Simulation summary

Crystal, Case, Functional, Remark, Result
a-HfO2 slab with 6.7 surface OH per nm², "tetrakis(dimethylamido)hafnium adsorbed on a full inhibitor layer of 1-octanethiol (bound by OctSH + OH* → C8H17S* + H2O; 4.2 per nm²), less one molecule per cell,, 1.19 nm² cell, gas at 10 Pa", transition-state theory on rev-vdW-DF2//r2SCAN+rVV10, not checked against measurements; one patch of a glass that a learned potential made; with estimated vibrations, "log10 of the equilibrium fractional coverage by the intact molecule, ignoring reactions (250 °C) -9.4"
clean Ru(0001) surface, "bis(ethylcyclopentadienyl)ruthenium adsorbed on a full inhibitor layer of phenylphosphonic acid (bound by PhPO3H2 → PC6H6O3* + ½ H2; 1.9 per nm²), 1.57 nm² cell, gas at 10 Pa", transition-state theory on optB88-vdW//r2SCAN+rVV10, not checked against measurements; with estimated vibrations, "log10 of the equilibrium fractional coverage by the intact molecule, ignoring reactions (250 °C) -3.1"
pristine TiN(100), "Mo(CO)6 adsorbed on a full inhibitor layer of trimethoxy(phenyl)silane (bound by SiPh(OMe)3 → SiC8H11O2* + CH3O*; 1.1 per nm²), less one molecule per cell,, 1.78 nm² cell, gas at 10 Pa", transition-state theory on r2SCAN+rVV10, not checked against measurements; its electronic state is in doubt; with estimated vibrations, "log10 of the equilibrium fractional coverage by the intact molecule, ignoring reactions (250 °C) 0.0"
clean W(110) surface, "MoF6 adsorbed on a full inhibitor layer of aniline (bound by aniline → C6H6N* + ½ H2; 2.7 per nm²), 1.48 nm² cell, gas at 10 Pa", transition-state theory on optB88-vdW//r2SCAN+rVV10, not checked against measurements; with estimated vibrations, "log10 of the equilibrium fractional coverage by the intact molecule, ignoring reactions (400 °C) 0.0"
"dehydrated a-SiO2 (1.4 free OH nm⁻², strained and exposed Si)", "methoxo(methyl)bis(methylcyclopentadienyl)hafnium adsorbed, 1.45 nm² cell, gas at 10 Pa", transition-state theory on HSE06-D3(BJ)//r2SCAN+rVV10, not checked against measurements; one patch of a glass that a learned potential made; the slab has a lower form, "log10 of the equilibrium fractional coverage by the intact molecule, ignoring reactions (250 °C) 0.0"